DFT results

| Formula | Space group | Case | Functional | Remark | Substitution energy E$_{sub}$ [eV] |
|---|---|---|---|---|---|
| ScZr$_4$ | C2/m, no. 12 | Nb dopant on a Zr site, 1 in 24 | r²SCAN | - | 0.45 |
| L12 Pd3Sn | Pm-3m | Mn substituting for Sn, 1 in 8 | GGA-PBEsol | - | 1.63 |
| ilmenite-type zinc metasilicate | - | Sb dopant on a Si site, 1 in 8 | vdW-DF-C09 | doubtful: it includes the strain energy of another functional's geometry | 6.90 |
| FeCu$_2$Al$_4$ | I4/mmm, no. 139 | Si dopant on an Al site, 1 in 20 | HSE | - | 0.08 |
| CuCo$_2$As$_2$O$_8$ | P$\bar{1}$, no. 2 | P dopant on an As site, 1 in 8 | GGA-PBEsol | - | -3.62 |
| Y$_6$ZnTe$_3$S$_2$ | C2/m, no. 12 | Se dopant on a S site, 1 in 6 | BEEF-vdW | doubtful: it includes the strain energy of another functional's geometry | 0.51 |
| Sc$_3$NiAu$_2$ | P4/mmm, no. 123 | Cd dopant on an Au site, 1 in 8 | BEEF-vdW | doubtful: it includes the strain energy of another functional's geometry | 1.09 |
| RbSr$_2$O$_6$I | R$\bar{3}$, no. 148 | Br dopant on an I site, 1 in 4 | MACE-MPA-0 (machine-learned potential) | - | 4.98 |
| Hf$_3$AlN$_2$ | P6$_3$/mmc, no. 194 | Zn dopant on an Al site, 1 in 8 | HSE | - | 0.98 |
| P$_2$Se | P2$_1$/m, no. 11 | I dopant on a Se site, 1 in 8 | r²SCAN+rVV10 | - | 0.64 |
| In$_6$Ga | C2/m, no. 12 | Si dopant on an In site (next to 2 Ga and 10 In), 1 in 24 | r²SCAN | doubtful: it includes the strain energy of another functional's geometry | 1.09 |
| MgRu2Ge2 | P4/mbm | Au substituting for Ru, 1 in 12 | GGA-PBEsol | - | 1.21 |
| Ba$_2$Pd$_4$Sn$_3$Bi | C222, no. 21 | Pb dopant on a Sn site (5-fold site), 1 in 9 | PET-OMat-S (machine-learned potential) | - | 0.52 |
| HfPd6Al | P4/mmm | Ta substituting for Hf, 1 in 4 | r²SCAN+D3(BJ)-ATM | - | 1.31 |
| V7Pt | I4/mmm | W substituting for V (next to 4 Pt and 10 V), 1 in 28 | HSE | - | 0.18 |
| rock-salt PbTe | Fm-3m | Pt substituting for Pb, 1 in 16 | GGA-PBEsol | doubtful | 1.85 |